Calculated properties

C13H10F3N3O2 (space group P-1) | r2SCAN + SOC | hole-band spin splitting 0.00 meV | spin-splitting parameter α of the valence band 0.00 eV Å | conduction-band spin splitting Δc 0.00 meV | conduction-band spin-splitting constant α 0.00 eV Å
Ag5AuF2 (space group I4/mmm) | DFT-r2SCAN | ΔEf -0.6 eV per atom
HfTiNb6 (space group Cmmm) | DFT-r2SCAN | distance between the nearest titanium and niobium atoms 2.82 Å | smallest niobium–niobium separation d_min 2.85 Å | distance between the nearest hafnium and niobium atoms 2.89 Å
Pd3Ag2Sb2 (space group R-3m) | DFT-r2SCAN | Fermi-level density of states 0.21 per eV per atom
sodium cyanate (space group R3m) | DFT-r2SCAN | linear pressure coefficient of Eg 48.5 meV/GPa | theoretical derivative of the band gap with respect to ln V -1.32 eV | theoretical hydrostatic deformation potential of the lowest direct gap (dE/d ln V) -1.44 eV | incompressibility K 27.1 GPa
LiLa(CN2)2 (space group P21/m) | DFT-r2SCAN | K/μ 2.94 | longitudinal wave speed cL 5.70 km s⁻¹ | transverse elastic wave velocity vt 2.76 km s⁻¹ | mean sound velocity vm 3.10 km s⁻¹ | θD 395 K | κL,min 1.1 W/mK
YPd2Ge (space group Pnma) | DFT-r2SCAN | plasma frequency 2.34 eV | √⟨v_F²⟩ 3.41 ×10⁵ m/s | ρ0λ product 32.9 ×10⁻¹⁶ Ω m² | lowest Drude plasma frequency 1.91 eV | largest intraband plasma frequency 2.80 eV | best-axis ρλ 23.7 ×10⁻¹⁶ Ω m²
CuAuS (space group Cmcm) | DFT-r2SCAN | hole effective mass along the b axis 0.82 m0 | effective hole mass parallel to a 0.86 m0 | c-axis hole mass mh,c 2.7 m0